Computed values

W cluster with 4 atoms on Ti(0001), best structure from the search, no reaction with the substrate
functional: RPBE
remark: the same calculation in r2SCAN+rVV10 missed its lab check; rests on an intact structure that is metastable against reacting with the surface; the slab's magnetism may be an artefact
energy required to detach a single atom from the cluster onto the bare surface as an isolated adatom: 1.30 eV

NiAl(110)-supported Mo_4 cluster (bare support), best structure from the search, no reaction with the substrate
functional: r2SCAN+rVV10
remark: this method missed its lab check; rests on an intact structure that is metastable against reacting with the surface
energy required to detach a single atom from the cluster onto the bare surface as an isolated adatom: 2.37 eV

a 6-atom W cluster on hydroxylated α-Al2O3(0001), with 15.3 bridging OH per nm², lowest form found, unreacted with the surface
functional: rev-vdW-DF2
remark: the same calculation in r2SCAN+rVV10 missed its lab check; may include a change of the surface itself; rests on an intact structure that is metastable against reacting with the surface
energy required to detach a single atom from the cluster onto the bare surface as an isolated adatom: 5.01 eV

3-atom palladium cluster on the bare (001) face of β-Mo2N, best structure from the search, no reaction with the substrate
functional: PBEsol
remark: the same calculation in r2SCAN+rVV10 missed its lab check; rests on an intact structure that is metastable against reacting with the surface
energy required to detach a single atom from the cluster onto the bare surface as an isolated adatom: 0.34 eV

Sn_4 cluster adsorbed on bare tetragonal W2N(001) adopting the β-Mo2N structure, best structure from the search, no reaction with the substrate
functional: RPBE
remark: the same calculation in r2SCAN+rVV10 missed its lab check; the program warned about an electronic state; the surface is metastable, as it has a lower form
energy required to detach a single atom from the cluster onto the bare surface as an isolated adatom: -0.17 eV

ruthenium cluster (n = 5) on a bare alpha-phase MoO3(010) substrate, best structure from the search, no reaction with the substrate
functional: PBEsol
remark: the same calculation in r2SCAN+rVV10 missed its lab check; an atom lies within the surface; may include a change of the surface itself
energy required to detach a single atom from the cluster onto the bare surface as an isolated adatom: 0.68 eV

Pd_6 cluster on α-cristobalite SiO2(101) with 4.9 single silanols per nm², best structure from the search, no reaction with the substrate
functional: r2SCAN+rVV10
remark: this method missed its lab check; may include a change of the surface itself; the program warned about an electronic state
energy required to detach a single atom from the cluster onto the bare surface as an isolated adatom: 1.53 eV

3-atom tantalum cluster on an unsupported MoS2 monolayer with one out of 16 upper-layer S atoms missing, best structure from the search, no reaction with the substrate
functional: rev-vdW-DF2
remark: the same calculation in r2SCAN+rVV10 missed its lab check; each separated part has a vacancy of its own; rests on an intact structure that is metastable against reacting with the surface; the program warned about an electronic state; the flat form isn't level
energy required to detach a single atom from the cluster onto the bare surface as an isolated adatom: -0.17 eV

Ru_4 on ML 1T-SnS2, best structure from the search, no reaction with the substrate
functional: rev-vdW-DF2
remark: the same calculation in r2SCAN+rVV10 missed its lab check; a much lower form may have been missed; rests on an intact structure that is metastable against reacting with the surface; the flat form isn't level
energy required to detach a single atom from the cluster onto the bare surface as an isolated adatom: 2.25 eV
dissociation energy into adsorbed 2-atom and 2-atom clusters: 4.88 eV

Pt_4/CH3–Si(111) (one CH3 on each top-layer Si atom), best structure from the search, no reaction with the substrate
functional: r2SCAN+rVV10
remark: this method missed its lab check; may include a change of the surface itself; includes a reaction with the surface; rests on an intact structure that is metastable against reacting with the surface
energy required to detach a single atom from the cluster onto the bare surface as an isolated adatom: -1.02 eV

Co_6 on single-layer MoSe2, best structure from the search, no reaction with the substrate
functional: rev-vdW-DF2
remark: the same calculation in r2SCAN+rVV10 missed its lab check; rests on an intact structure that is metastable against reacting with the surface; a cluster changed between flat and heaped in this method; the flat form isn't level
energy required to detach a single atom from the cluster onto the bare surface as an isolated adatom: 1.36 eV
dissociation energy into adsorbed 4-atom and 2-atom clusters: 1.71 eV
dissociation energy into adsorbed 3-atom and 3-atom clusters: 2.35 eV

4-atom Co cluster on TiN(111) capped by 1 ML O occupying the N sites of the following layer, best structure from the search, no reaction with the substrate
functional: RPBE
remark: the same calculation in r2SCAN+rVV10 missed its lab check; rests on an intact structure that is metastable against reacting with the surface; an idealized termination
energy required to detach a single atom from the cluster onto the bare surface as an isolated adatom: 0.67 eV

Fe_3 on single-layer WSe2, best structure from the search, no reaction with the substrate
functional: rev-vdW-DF2
remark: the same calculation in r2SCAN+rVV10 missed its lab check; rests on an intact structure that is metastable against reacting with the surface; a cluster changed between flat and heaped in this method; the flat form isn't level
energy required to detach a single atom from the cluster onto the bare surface as an isolated adatom: 1.76 eV

Pd cluster with 5 atoms on Cu(111), best structure from the search, no reaction with the substrate
functional: PBEsol
remark: the same calculation in r2SCAN+rVV10 missed its lab check; a larger cell may hold a lower, longer shape
energy required to detach a single atom from the cluster onto the bare surface as an isolated adatom: 0.74 eV

a 5-atom Ta cluster on Ir(111), lowest form found, unreacted with the surface
functional: PBEsol
remark: the same calculation in r2SCAN+rVV10 missed its lab check; rests on an intact structure that is metastable against reacting with the surface
energy required to detach a single atom from the cluster onto the bare surface as an isolated adatom: 0.11 eV

TiC(100)-supported Ta_4 cluster (bare support), best structure from the search, no reaction with the substrate
functional: PBEsol
remark: the same calculation in r2SCAN+rVV10 missed its lab check; rests on an intact structure that is metastable against reacting with the surface
energy required to detach a single atom from the cluster onto the bare surface as an isolated adatom: 1.96 eV